First-principles data

With PBEsol, we obtain for Fe_2 cluster on α-cristobalite SiO₂(101) with 4.9 single silanols per nm² (best structure from the search, no reaction with the substrate) (remark: the same calculation in r2SCAN+rVV10 missed its lab check; rests on an intact structure that is metastable against reacting with the surface) an island binding energy per atom with respect to well-separated adatoms (> 0 if bound) of 1.30 eV, an E_detach (one atom to an isolated adatom) of 2.59 eV, an E/atom above the bulk metal of 3.59 eV and an E_b/n relative to isolated gas-phase atoms (positive = bound) of 2.06 eV.
With harmonic transition-state theory on optB88-vdW//rev-vdW-DF2, we obtain for the reaction Ru(dmbd)(CO)3* → Ru(CO)3* + dmbd* on Ru(10-15) precovered with 1.2 dmbd per nm² (1.69 nm² cell, dmbd: 2,3-dimethylbutadiene) (remark: the same calculation in rev-vdW-DF2 missed its lab check on clean surfaces' barriers; an adsorbed state may be short-lived; may be too fast, as any rise to the separated fragments isn't counted) a log10 of the forward rate constant in s⁻¹ at 200 °C of 8.3, a log10 of the forward rate constant in s⁻¹ at 300 °C of 9.0 and a log10 of the forward rate constant in s⁻¹ at 400 °C of 9.5.
Calculations on a Ga atom (bonded to 4 O; 3.92 Å from the defect) at interstitial H (charge -1; as H on metal; nearest metals Ga at 1.7 Å, Ga at 1.8 Å, Ga at 2.7 Å, Ga at 3.2 Å and Ga at 3.2 Å) in amorphous indium gallium oxide with an atomic In:Ga ratio of 1:5 with HSE06 on r2SCAN geometries (remark: such values missed their lab check; a learned potential made the glass; usually not the lowest form at this charge) yield a ⁷¹Ga quadrupole coupling C_Q (eQV_zz/h) of -19.9 MHz.
Calculations on an F atom (bonded to C; one of 4 alike) of intact adsorbed hexafluoroacetylacetone (enol) on bare alpha-Al₂O₃ (0001) (θ = 0.73 nm⁻²) with HSE06 ΔSCF on r2SCAN+rVV10 geometries (remark: not checked against measurements; at best metastable, as a reacted form is lower; a bond of the surface opens) yield a core-level F 1s binding-energy shift (relative to F bonded to C in gaseous Hhfac, a weighted mean over 5 such atoms) of -0.36 eV.